First-principles data

Formula	Space group	System	Method	Remark	Result
Zr(NMe2)4 adsorbed on bare bixbyite In2O3(111)	-	intact molecule, surface coverage 0.56 nm^-2	r2SCAN+rVV10	-	adsorbate charge state from Bader charge analysis (net charge, electron gain negative) 0.20 e; adsorption-induced change in vacuum level, ΔE_vac -0.72 eV
amorphous In-Ga-Zn-O (In:Ga:Zn = 2:3:1)	-	O atom (bonded to 2 In and 1 Zn; to 2 In, 1 Ga and 1 Zn without the defect; 2.61 Å from the defect) at an O vacancy with one H 3.4 Å away (charge -1; as H on metal; the missing O was bonded to 2 In, 1 Ga and 1 Zn; the metals nearest to the vacant site are In at 1.5 Å, In at 1.8 Å, In at 2.6 Å, In at 2.8 Å and Ga at 3.4 Å)	HSE06 on r2SCAN geometries	such values missed their lab check; a learned potential made the glass; metals trap two of the electrons, and in HSE06 such forms are almost never as stable as charge +1	electric quadrupole coupling constant C_Q of the O-17 nucleus 4.76 MHz
pristine monoclinic ZrO2(-111)	-	C atom (bonded to 3 H and C; one of 2 alike) of intact adsorbed acetone, 0.75 nm⁻² coverage	r2SCAN ΔSCF on r2SCAN+rVV10 geometries	not checked against measurements; a bond of the surface opens	core-level C 1s binding-energy shift relative to C bonded to 3 H and C in gaseous acetone -1.69 eV; initial-state part of the C 1s shift (relative to C bonded to 3 H and C in gaseous acetone) -0.35 eV; final-state (screening) part of the C 1s shift (relative to C bonded to 3 H and C in gaseous acetone) -1.34 eV
(001)-oriented polar orthorhombic Hf0.5Zr0.5O2 (space group Pca2_1) between short-circuited (110)-oriented molybdenum electrodes	-	8 cation planes thick, ordered alloy, bcc Mo strained to fit the film, abrupt single-domain model, polarization relative to cubic fluorite, W replacing the metal in the top electrode's first plane, P pointing toward the top interface	r2SCAN+rVV10	not checked against measurements	shift of the top interface's electron barrier from the unmodified interface's 0.51 eV
interstitial F at the coincidence interface of NiAl(110) with N-terminated wurtzite AlN(000-1)	-	one impurity atom per 0.93 nm², near-coincidence match of 8:11 surface cells, in-plane rotation 12.4°, misfit accommodated by straining AlN 3.7% and -2.7%	r²SCAN	not checked against measurements; an idealized interface, with no sites tried inside the AlN; a lower, rearranged form on a fracture surface isn't counted; the conductor would break within itself first	ΔEFS of an interstitial solute, bulk NiAl site to NiAl fracture surface (negative if bound) -5.16 eV
AlRh	Pm-3m	Co impurity, rich limits from the elemental reference phases or the onset of spontaneous vacancy formation, neglecting secondary compound phases	RPBE on r2SCAN geometries	the same calculation in r2SCAN missed its lab check; this route is in doubt	equilibrium activation energy Q for diffusion via Rh vacancies in the Rh-rich limit, measured from its lowest-energy site 5.47 eV; Q (V_Rh mechanism, equilibrium, Al-rich, from the most stable site) 3.15 eV
a Si dangling bond (backed by three N) with added S near the interface of SiO2 on Si3N4	-	6.8 Å into the amorphous Si3N4 from interface 1	HSE06	one site in one model; the glass itself may hold the carrier; a lower structure may be missing; the passivant also bonds to other atoms; the passivant doesn't stay bonded at the defect; the defect moves or rebonds away from this site; its rebonding leaves an atom further out short of a bond; this method missed its lab check	(+3/+1) charge transition level above the VBM of amorphous Si3N4 0.34 eV
α-Al2O3	R-3c	Ga on Al's site next to Y on Al's site, charge -2, atom: Ga with 6 O at 2.00 to 2.57 Å, part of the defect	r2SCAN ΔSCF	such values missed their lab check, which had only other elements	Ga 2p binding energy minus that of gallium substituting for aluminum in charge state 0 -2.94 eV; initial-state contribution to the Ga 2p core-level shift relative to substitutional Ga on the Al site in charge state 0 -2.40 eV; final-state screening term in ΔEB(Ga 2p) relative to Ga_Al(q = 0) -0.54 eV
In on the Cu site at the (112)[1-10] symmetric tilt grain boundary in θ-CuAl2	-	solute coverage of one atom per 0.83 nm²	RPBE	not checked against measurements; a lower, rearranged form isn't counted; the fracture surfaces are metastable	change in Griffith work of interfacial separation per solute atom (Rice-Wang, negative if embrittling), solute at the energetically preferred site on either fracture surface -1.54 eV
reaction Ru(C6H6)(tmm)* → Ru(cyclo[CCHCHCHCHCH])(tmm)* + H* on Ru(0001)	-	tmm: trimethylenemethane	harmonic transition-state theory on RPBE//rev-vdW-DF2	an adsorbate's ring lies on the surface, and has nearly left its metal	log10 kb (s⁻¹ per site, unit coverages) at 300 °C -10.5
Al0.67Sc0.33N, layered hexagonal, buckling suppressed by constraint, Y dopant on 16.7% of cation sites	-	wz (0001) in-plane lattice, ε∥ = +3%, 1 SQS, Al24Sc16Y8N48	r2SCAN+rVV10	-	average QTAIM atomic charge of Al 2.49 e; average QTAIM atomic charge of Sc 1.88 e; average QTAIM atomic charge of Y 1.95 e; average QTAIM atomic charge of N -2.20 e
aqueous conversion of [Hf(C4H4O4)(OH)2(H2O)2] (octahedral, singlet, ligand bound by 2 carboxyl O) to [Hf(C4H4O4)(OH)2(H2O)3] (pentagonal bipyramidal, singlet, ligand bound by 2 carboxyl O)	-	balanced by liquid water; ligand, in any protonation state: succinate	PBE0-D3(BJ)/SMD//B3LYP-D4 with no outer waters	not checked against measurements	ΔG° at 25 °C 27.0 kJ mol⁻¹